Calculated properties

According to r2SCAN+U, MgWF6 in No. 148 has a maximum magnetic moment on an individual atom of 0.96 Bohr magnetons, a magnetic polarization J of 0.22 T and a FM stabilisation energy against the most favourable competing order of 0.0 meV per magnetic atom.